r2SCAN meta-GGA run on hexagonal TlHf3N2 in P6_3/mmc, no. 194 finished: Wulff-shape surface energy Σγ_hkl A_hkl/ΣA_hkl = 1.53 J/m², proportion of the equilibrium particle surface occupied by the dominant facet type = 47 %, flatness of the equilibrium crystal habit = 1.007, elongation of the crystal's equilibrium form = 1, sphericity of the Wulff shape = 0.94, E_form (5 nm NP) = -1.084 eV per atom
r2SCAN meta-GGA run on trigonal Mg2Ga2Se5 in P-3m1, no. 164 finished: r2SCAN electronic dielectric constant = 6.26